Simulation summary

Within HSE06+D3(BJ), Ta3WS6Se2 [Imm2] is found to have a mean density of states in a window of roughly ±0.4 eV centred on E_F of 0.394 states/eV per atom.
Within DFT (r2SCAN), the (001) surface of CoAl12 [Im-3] (3.7 Å film) (remark: doubtful: the k-mesh, or the interpolation on it, may be too coarse) is found to have a mean density of states in a window of roughly ±0.2 eV centred on E_F of 0.517 states/eV per atom.
Within hybrid DFT (HSE06), the point defect V_Ga⁰ (next to 10 Ga, 1 Sr and 3 Zn) in intermetallic SrZn3Ga9 [P-1] (26-atom host supercell) is found to have a mean density of states in a window of roughly ±0.4 eV centred on E_F of 0.310 states/eV per atom.
A (001)-oriented surface of intermetallic TaNb11 [Immm] (film thickness 9.8 Å) was studied in DFT (PBEsol), where its calculated band gap equals 0.0 eV.